DFT results

We ran r2SCAN+rVV10 on monoclinic C<sub>5</sub>H<sub>4</sub>INO [P2<sub>1</sub>/c, monoclinic] and found that its calculated minimum direct band gap with spin-orbit coupling is 3.01 eV.

When tetragonal Pt<sub>6</sub>RhSn [P4/mmm, tetragonal] is calculated with r2SCAN (remark: metallic, and in good metals electrons carry most of the heat), the bulk-to-shear modulus ratio is 3.98, the longitudinal sound velocity is 4.12 km s⁻¹, the transverse wave speed c<sub>T</sub> is 1.79 km s⁻¹, the v<sub>m</sub> is 2.02 km s⁻¹, the Debye temp. is 240 K and the κ<sub>min</sub> is 0.68 W/(m·K).

When monoclinic AlLi<sub>4</sub>MnO<sub>6</sub> [C2, monoclinic] is calculated with r2SCAN+U, the E<sub>form</sub> is -2.32 eV/atom.

When orthorhombic In<sub>4</sub>Ni<sub>2</sub>Tm<sub>5</sub> [Pbam, orthorhombic] is calculated with r2SCAN, the cell volume per atom is 22.2 A^3/atom.

We ran r2SCAN+rVV10 on C2H8Ag2ClN5O3S2 [P-1] and found that its bulk elastic modulus is 20 GPa.

When orthorhombic GaMgSn<sub>2</sub> [Cmmm, orthorhombic] is calculated with r2SCAN, the reflectance at a wavelength of 450 nm is 80 %, the reflectance at a wavelength of 550 nm is 83 %, the reflectance at a wavelength of 633 nm is 84 % and the reflectance at a wavelength of 650 nm is 85 %.

When Ag₂MnAlSe₄ [I4̄] is calculated with r2SCAN+rVV10 (remark: metallic, and in good metals electrons carry most of the heat), the bulk-to-shear modulus ratio is 6.08, the longitudinal sound velocity is 3.71 km s⁻¹, the transverse wave speed c<sub>T</sub> is 1.36 km s⁻¹, the v<sub>m</sub> is 1.55 km s⁻¹, the Debye temp. is 159 K and the κ<sub>min</sub> is 0.42 W/(m·K).

When hexagonal Ca<sub>2</sub>Ni<sub>3</sub>Zn [P6<sub>3</sub>/mmc, hexagonal] is calculated with r2SCAN, the number of 3d electrons per nickel atom in filled states is 9.1, the nickel 3d band centre (filled states only, Fermi level at zero) is -1.52 eV, the number of 3d electrons per zinc atom in filled states is 10 and the zinc 3d band centre (filled states only, Fermi level at zero) is -7.37 eV.